compound, space group, theory, electron effective mass m* [mₑ]
CuSc3As2Te2, P-4m2, r2SCAN, 1.70